{"formula": "hexagonal Ba8Co8O23", "sg": "P63/mmc", "xc": "r2SCAN+U", "E_f [eV/atom]": -2.0}